When the Al adatom adsorbed above the outer S atomic plane of free-standing monolayer Janus 2H-WSSe is calculated with r2SCAN+rVV10 (remark: depends on the cell's size; not checked against measurements), the binding energy of the free neutral atom to the sheet (positive if bound) is 1.40 eV.